Benchmark for ZrO2 (Pnma)

### Bulk modulus
| source | value | notes |
|---|---|---|
| r2SCAN | 159 GPa | calculated |
| r2SCAN+rVV10 | 173 GPa | calculated |
| measured | 332 GPa | cotunnite |
| measured | 316 GPa | OII |